Calculated properties

rev-vdW-DF2 gives the band of the umbrella of CH3 bonded to In (2 modes per cell) at the reacting site after the step Hf-O-H* + InMe3 → Hf-O-InMe2* + CH4 (earlier: HfCl4 binds at O-H and loses Cl as HCl, then H2O replaces the grafted group's Cl with OH, releasing HCl (three times)) on low-cristobalite SiO₂(101) (single-silanol coverage: 4.9 nm⁻²) (in-plane cell area of 1.6 nm²) (remark: not checked against measurements; the product may have lower forms) an infrared intensity per cell for polarization perpendicular to the surface of 0.1 km/mol.